grain boundary diffusion of Pd along the Σ5 (310)[001] symmetric tilt grain boundary in fcc Au by DFT (PBEsol) (remark: the same calculation in r2SCAN missed its lab check) → energy difference between substitutional Pd and the most stable state of Pd there 0.00 eV, energy of the Pd–vacancy complex on Au sites above the most stable Pd configuration there 0.18 eV